Computed values

Compound & Space group & Case & Method & Remark & N(E) within ~0.4 eV of E$_F$ [states/eV per atom] \\
\hline
HfZr$_2$AlC & Cmc2$_1$, no. 36 & - & HSE & - & 0.466 \\
Au$_2$Ag$_7$ & P$\bar{6}$2m, no. 189 & substitutional zinc impurity at the silver site (11-fold site), 1 in 21 & HSE & - & 0.216 \\
Pt$_7$Cu$_5$ & Pmm2, no. 25 & neutral hydrogen interstitial, 36-atom cell & GGA-PBEsol & - & 0.726 \\
Pt2Te3 & R-3m & Ga substituting for Pt (next to 6 Te), 6.25% Ga & MS-B86bl & - & 0.333 \\
ScRhNiZn & F$\bar{4}$3m, no. 216 & neutral rhodium-on-scandium antisite defect, 32-atom cell & r²SCAN+rVV10 & - & 0.478 \\
L12 AuCu3 & Pm-3m & - & r²SCAN & - & 0.270 \\
Co$_2$Al$_5$ & P6$_3$/mmc, no. 194 & substitutional tungsten impurity at the cobalt site (12-fold site), 1 in 8 & DFT-LDA & - & 0.389 \\
Pt2Se3Te & P3m1 & - & r²SCAN & - & 0.282 \\
Ta$_6$W$_5$Ru & Immm, no. 71 & neutral ruthenium-on-tungsten antisite defect (site 3 of 3), 24-atom cell & SOGGA & - & 0.509 \\
RuRh$_2$Pd & P4/mmm, no. 123 & substitutional gold impurity at the ruthenium site, 1 in 8 & DFT-LDA & - & 1.220 \\
Ca2Pt3PdSi4 & C222 & neutral Si interstitial, 30-atom cell & SG4 & - & 0.375 \\
La$_2$Rh$_2$In & Cmce, no. 64 & - & SOGGA & - & 0.746 \\
Hf$_2$Mo$_4$CN$_5$ & C2, no. 5 & neutral carbon-on-nitrogen antisite defect (site 2 of 3), 36-atom cell & r²SCAN & - & 0.337 \\
NbW$_2$S$_5$Te & - & neutral sulfur vacancy (site 4 of 5) in a sheet, 27-atom cell & HSE & - & 0.153 \\
Sn$_4$Si$_3$Ge$_5$ & Cm, no. 8 & substitutional gallium impurity at the tin site (site 2 of 4), 25% Ga & r²SCAN & - & 0.188 \\
TaW$_3$Se$_5$Te$_3$ & P3m1, no. 156 & - & r²SCAN+rVV10 & - & 0.244 \\
Ti$_2$Zr$_2$MoC$_5$ & R3m, no. 160 & substitutional lutetium impurity at the zirconium site (site 1 of 2), 1 in 8 & r²SCAN & - & 0.228 \\
Ti$_3$Ir$_2$NiAl$_3$ & P$\bar{6}$2m, no. 189 & neutral aluminum-on-titanium antisite defect, 27-atom cell & HSE & doubtful: the average over energy may be far from the value at the Fermi level itself, and can even change the other way & 0.262 \\
ZrNi$_6$Sb & P4/mmm, no. 123 & - & r²SCAN & - & 0.538 \\
Nb$_4$InTe$_4$Se$_4$ & F$\bar{4}$3m, no. 216 & - & GGA-PBEsol & - & 0.619 \\
TaMo$_3$ & P4/mmm, no. 123 & substitutional lead impurity at the molybdenum site (site 1 of 4), 1 in 24 & HSE12s & - & 0.431 \\
CaPt$_2$ZnSi & P4/nmm, no. 129 & neutral zinc vacancy, 30-atom cell & HSE12s & - & 0.376 \\
FeSi & Pm$\bar{3}$m, no. 221 & substitutional copper impurity at the silicon site, 1 in 16 & r²SCAN & - & 0.232 \\
MgSc$_2$In & Pmmm, no. 47 & neutral scandium vacancy, 32-atom cell & TM & - & 0.951 \\